{"compound": "R-3m Ba3Nb2O8(01-12) on Fd-3m Si(100), fit 2", "method": "r2SCAN+rVV10", "work of separation [J/m²]": 1.17, "shortest distance across [Å]": 1.69, "interface dipole [eV]": -1.42}
{"compound": "Pd (001)/NbN (001) (rock salt structure)", "method": "r2SCAN+rVV10", "work of separation [J/m²]": 2.94, "work of adhesion (at most twice the metal's surface energy) [J/m²]": 2.94, "contact angle [degrees]": 66.3, "spacing [Å]": 1.99}
{"compound": "hexagonal Hf5Al3N (10-10) grown on hexagonal Cr2AlC (0001)", "method": "r2SCAN+rVV10", "work of separation [J/m²]": 4.34, "shortest distance across [Å]": 2.33, "contact potential [eV]": -0.0237}
{"compound": "orthorhombic BaCu2Se2 (101) grown on trigonal MgI2 (0001)", "method": "r2SCAN+rVV10", "work of separation [J/m²]": 0.228, "shortest distance across [Å]": 3.69, "interface dipole [eV]": 0.487}
{"compound": "Fm-3m Au(111) on P6/mmm TiB2(10-11)", "method": "r2SCAN+rVV10", "work of separation [J/m²]": 2.73, "shortest distance across [Å]": 2.14, "contact potential [eV]": 0.568}
{"compound": "cubic LaN (100) grown on cubic Ge (100)", "method": "r2SCAN+rVV10", "work of separation [J/m²]": 1.54, "shortest distance across [Å]": 3.17}
{"compound": "tetragonal SrHCl (001) grown on cubic BaSnO3 (100)", "method": "r2SCAN+rVV10", "work of separation [J/m²]": 0.733, "shortest distance across [Å]": 2.58, "interface dipole [eV]": -0.235}
{"compound": "monoclinic HfSe3 (001) grown on monoclinic HfZrO4 (001) [ferroelectric hafnia (100)]", "method": "r2SCAN+rVV10", "work of separation [J/m²]": 0.388, "shortest distance across [Å]": 3.10, "interface dipole [eV]": -0.528}
{"compound": "R32 Ni3S2(10-11) on P-3m1 HfTe2(0001)", "method": "r2SCAN+rVV10", "work of separation [J/m²]": 0.495, "shortest distance across [Å]": 2.63, "contact potential [eV]": -0.176}
{"compound": "rhombohedral PdCoO2 (01-15) grown on fcc Pd (111)", "method": "r2SCAN+rVV10", "work of separation [J/m²]": 2.59, "shortest distance across [Å]": 2.26, "contact potential [eV]": -1.06}
{"compound": "orthorhombic K2Se3 (110) grown on trigonal AgScSe2 (10-10)", "method": "r2SCAN+rVV10", "work of separation [J/m²]": 0.522, "shortest distance across [Å]": 2.80, "interface dipole [eV]": -1.96}
{"compound": "cubic LaPd3 (110) grown on hexagonal NbB2 (10-11)", "method": "r2SCAN+rVV10", "work of separation [J/m²]": 2.96, "shortest distance across [Å]": 2.10, "contact potential [eV]": -0.267}
{"compound": "orthorhombic LaYO3 (001) grown on orthorhombic BaPdS2 (110)", "method": "r2SCAN+rVV10", "work of separation [J/m²]": 0.992, "shortest distance across [Å]": 2.47, "interface dipole [eV]": 0.488}
{"compound": "CaFe2O4-type SrIn2O4 (001) grown on tetragonal SnO2 (110), lattice match 3", "method": "r2SCAN+rVV10", "work of separation [J/m²]": 1.70, "shortest distance across [Å]": 2.05, "interface dipole [eV]": -2.15}
{"compound": "orthorhombic HfGeTe4 (010) grown on cubic Rb2S (110)", "method": "r2SCAN+rVV10", "work of separation [J/m²]": 0.353, "shortest distance across [Å]": 2.45, "interface dipole [eV]": 1.63}
{"compound": "trigonal Si3N4 (10-10) grown on cubic Si (110)", "method": "r2SCAN+rVV10", "work of separation [J/m²]": 3.09, "shortest distance across [Å]": 1.70, "interface dipole [eV]": -1.25}
{"compound": "tetragonal V3B2 (100) grown on fcc Au (111), lattice match 4", "method": "r2SCAN+rVV10", "work of separation [J/m²]": 3.57, "shortest distance across [Å]": 2.16, "contact potential [eV]": -1.06}
{"compound": "Fm-3m SnTe(110) on I-42d ZnSiAs2(110)", "method": "r2SCAN+rVV10", "work of separation [J/m²]": 0.496, "shortest distance across [Å]": 2.66, "interface dipole [eV]": -0.410}
{"compound": "cubic YPd3 (110) grown on cubic ScPt (110), lattice match 3", "method": "r2SCAN+rVV10", "work of separation [J/m²]": 3.14, "shortest distance across [Å]": 2.44, "contact potential [eV]": 0.787}
{"compound": "monoclinic HfZrO4 (001) [ferroelectric hafnia (100)] grown on orthorhombic Cd2GeAs4 (001)", "method": "r2SCAN+rVV10", "work of separation [J/m²]": 0.616, "shortest distance across [Å]": 2.39, "interface dipole [eV]": 0.511}
{"compound": "rhombohedral RbHoO2 (0001) grown on orthorhombic GeSe (100)", "method": "r2SCAN+rVV10", "work of separation [J/m²]": 0.270, "shortest distance across [Å]": 3.63, "interface dipole [eV]": -2.44}
{"compound": "tetragonal K2PtCl4 (001) grown on tetragonal CuInSe2 (110), lattice match 2", "method": "r2SCAN+rVV10", "work of separation [J/m²]": 0.304, "shortest distance across [Å]": 2.68, "interface dipole [eV]": -2.21}
{"compound": "bcc K (111) grown on cubic Cs2GeF6 (111), lattice match 2", "method": "r2SCAN+rVV10", "remark": "this method failed a lab check: work of separation", "work of separation [J/m²]": 0.148}
{"compound": "rhombohedral GaF3 (01-12) grown on monoclinic ScTaO4 (010)", "method": "r2SCAN+rVV10", "work of separation [J/m²]": 1.26, "shortest distance across [Å]": 1.94, "interface dipole [eV]": 2.66}